Formula; Space group; Theory; Result
CaAlSn; P63/mmc; r2SCAN meta-GGA; "mean Bader atomic volume of calcium 15.2 Å^3; mean Bader atomic volume of aluminum 17.9 Å^3; mean Bader atomic volume of tin 44.8 Å^3"
Pt2Cu5; C2/c; r2SCAN meta-GGA; "mean Bader atomic volume of platinum 17.3 Å^3; mean Bader atomic volume of copper 10.9 Å^3"
ThB4O8; C2/c, #15; r2SCAN meta-GGA; "mean Bader atomic volume of thorium 16.9 Å^3; mean Bader atomic volume of boron 1.1 Å^3; mean Bader atomic volume of oxygen 11.4 Å^3"
C13H10N2O4; Pc, #7; r2SCAN+rVV10; "mean Bader atomic volume of carbon 10.0 Å^3; mean Bader atomic volume of hydrogen 5.4 Å^3; mean Bader atomic volume of oxygen 16.5 Å^3; mean Bader atomic volume of nitrogen 10.0 Å^3"